Simulation summary

At the transition-state theory on r2SCAN+rVV10 level, the reaction O-H* + PH3 → O-PH2* + H2 on methylated a-SiO2 (SiOCH model) with 2.8 Si-CH3 and 1.4 OH per nm² (1.45 nm² surface unit cell, gas-phase pressure of 10 Pa) (remark: this method missed its lab check on sticking probabilities; one patch of a glass that a learned potential made; the slab may have a lower form) shows a Arrhenius activation energy of the reaction from the adsorbed state (250 °C) of 2.89 eV, a log10 of the prefactor of the reaction from the adsorbed state in s⁻¹ (250 °C) of 11.2, a log10 of the rate constant of the reaction from the adsorbed state in s⁻¹ (250 °C) of -16.6, a log10 of the reverse rate constant in s⁻¹ (250 °C) of -13.5 and a log10 of the reaction probability per collision (250 °C) of -28.2.